With DFT (PBEsol), we obtain for MnFe2 [Fmmm, #69] (+1.6% equibiaxial strain in (001), other strain components zero) a magnetization M of 1.69 Bohr magnetons per atom.
Calculations on InYAl2N4 [P3m1, #156] (-3% (0001) biaxial strain) with AK13 yield a calculated minimum direct band gap of 2.189 eV.
Calculations on RbLi2CrO4 [I-42m] (spins alternating (001) planes) with DFT (PBEsol) yield a cell parameter a of 5.360 Å, a lattice parameter c of 7.236 Å, a density of 3.440 g/cc and a mean distance to the closest neighbouring atom of 1.927 Å.
With TM, we obtain for MoMnFeZn [F-43m, #216] a near-Fermi-level density of states (DOS, window half-width ≈ 0.2 eV) of 0.891 states/eV per atom, a mean Fermi speed of 1.712 10⁵ m/s, a degree of spin polarisation around E_F of -86.71 % and a highest spin magnetic moment among all atomic sites of 0.985 Bohr magnetons.